Q: What does DFT (r2SCAN) give for CrCo2Ni (space group P4/mmm)?
A: The plasma frequency is 4.45 eV, the rms Fermi velocity is 3.57 ×10⁵ m/s, the resistivity times mean free path is 9.76 ×10⁻¹⁶ Ω m², the lowest plasma frequency is 4.44 eV, the highest plasma frequency is 4.47 eV and the resistivity times mean free path along best axis is 9.26 ×10⁻¹⁶ Ω m².

Task: estimate the DFT (r2SCAN) result for EuY(BO3)2 (space group R-3).
Answer: energy above hull 47 meV/atom, cohesive energy 6.73 eV/atom and density 4.85 g/cm³

Task: estimate the DFT (r2SCAN) result for Sr8Pt2Au3 (space group Cmmm).
Answer: states at Fermi level with spin-orbit coupling 0.54 per eV per atom

Q: What does DFT (r2SCAN) give for LaCu2Al2 (space group I4/mmm)?
A: The resistivity times mean free path along worst axis is 17.8 ×10⁻¹⁶ Ω m².

Task: estimate the DFT (r2SCAN) result for Ba5Y8Zn4O21 (space group I4/m).
Answer: electron mass (in the ab plane) 6.8 m_e and electron mass (along c) 1.1 m_e

Q: What does DFT (r2SCAN) give for Ta4C2AsP (space group P-6m2)?
A: The nearest neighbours (Ta–C) is 2.21 Å, the nearest neighbours (Ta–P) is 2.57 Å and the nearest neighbours (Ta–As) is 2.66 Å.

Q: What does DFT (r2SCAN) give for NbV2 (space group Fd-3m)?
A: The nearest neighbours (V–V) is 2.52 Å and the nearest neighbours (Nb–V) is 2.95 Å.

Q: What does DFT (r2SCAN) give for CsTlSiF6 (space group P312)?
A: The nearest neighbours (Si–F) is 1.70 Å, the nearest neighbours (Tl–F) is 2.72 Å and the nearest neighbours (Cs–F) is 3.06 Å.

Q: What does DFT (r2SCAN) give for Ba3Pd4As4 (space group Pmmm)?
A: The states at the Fermi level per eV per atom of its element (Ba 5d) is 0.23, the states at the Fermi level per eV per atom of its element (Pd 4d) is 0.20, the states at the Fermi level per eV per atom of its element (As 4s) is 0.018 and the states at the Fermi level per eV per atom of its element (As 4p) is 0.42.

Task: estimate the r2SCAN+rVV10 result for C10H11MnO3 (space group P21/m).
Answer: nearest neighbours (H–C) 1.08 Å, nearest neighbours (C–O) 1.15 Å, nearest neighbours (C–C) 1.41 Å and nearest neighbours (Mn–C) 1.78 Å

Task: estimate the r2SCAN with spin–orbit coupling result for C16H12I2N4 (space group P21/c).
Answer: valence spin splitting 0.00 meV, valence spin splitting coefficient α 0.00 eV Å, conduction spin splitting 0.00 meV and conduction spin splitting coefficient α 0.00 eV Å

Q: What does DFT (r2SCAN) give for Y5IrGe2 (space group Pnma)?
A: The electrons per atom (filled shells, Y 4d) is 2.0, the band centre from the Fermi level (filled shells, Y 4d) is -2.00 eV, the electrons per atom (filled shells, Ir 5d) is 8.1, the band centre from the Fermi level (filled shells, Ir 5d) is -2.93 eV, the electrons per atom (filled shells, Ge 4s) is 1.4 and the band centre from the Fermi level (filled shells, Ge 4s) is -8.24 eV.